Simulation summary

| Formula | Space group | Case | Method | WF [eV] |
|---|---|---|---|---|
| SrNi2Sb2(103) surface | I4/mmm | terminated by Ni over Sb | r2SCAN meta-GGA | 3.9 |
| α-TiPd(101) surface | - | terminated by half a plane of Pd over Ti | r2SCAN meta-GGA | 4.0 |
| Sc4BiS2(100) surface | Cmcm | terminated by Sc4BiS2 over Sc4BiS2 | r2SCAN meta-GGA | 3.2 |
| ZrNb3Sn2C2(0001) surface | P3m1 | terminated by Sn over Nb, C, Nb, Sn and Nb | r2SCAN meta-GGA | 5.0 |
| Ca2Pd2In(001) surface | C2/c | terminated by half a plane of In over Ca | r2SCAN meta-GGA | 3.2 |
| PdNF(100) surface | P-1 | terminated by F over Pd | r²SCAN+rVV10 | 5.5 |
| Sb2AsSe(100) surface | Cm | terminated by Sb over As | r²SCAN+rVV10 | 4.0 |
| CaNi2As2 | I4/mmm | (101) surface, ending in half a plane of Ca over Ni | r2SCAN meta-GGA | 3.2 |
| Ca3Ir4Si4 | I-43m | (110) surface, ending in half a plane of Ca over Si | r2SCAN meta-GGA | 3.1 |
| β-protactinium hydride(110) surface | - | terminated by H over Pa | r2SCAN meta-GGA | 3.0 |
| Ho2CuGe6(011) surface | Amm2 | terminated by Ge over Ge and Cu | r2SCAN meta-GGA | 4.5 |
| B2 RhIn(111) surface | - | terminated by Rh over In | r2SCAN meta-GGA | 4.5 |